Computed values

[PBEsol, quasi-harmonic to first order] CaGeSe2 in Pm: average Grüneisen parameter at 300 K (PBEsol) = 0.98, thermal pressure coefficient αK_T at 300 K (PBEsol) = 1.60 MPa/K